DFT results

compound & space group & case & theory & result \\
\hline
Ti4Mo3 & Cm & - & r²SCAN+D3(BJ) & average DOS within approximately ±0.2 eV of the Fermi level 1.085 states/eV per atom \\
Al2W2O7 & C2/m & - & r2SCAN & shortest Al–X distance (X in the first shell) 1.732 Å; longest Al–X distance (X = first-shell neighbor) 1.842 Å \\
Sn3P4 & P-43m & +1.6% isotropic strain within the (111) plane & PBEsol & threshold energy for strong absorption (10 per micrometer) 1.430 eV; optical reflectance for 589 nm light 47.67 %; index of refraction at 589 nm 4.661; k (589 nm) 1.893; index of refraction at 193 nm 0.944; k (193 nm) 2.411 \\
Lu2AuCu & Pmc21 & - & HSE06 & formation enthalpy -0.6 eV per atom \\